First-principles data

Within PET-OMat-S (machine-learned potential), Cr8Ir in No. 139 is found to have an atomic volume of 12.0 A^3/atom.
Within DFT (r2SCAN), ordered Ge0.875Si0.125 in No. 115 (ε_biax = -2.4% in the (001) plane) is found to have an atomic volume of 21.7 A^3/atom.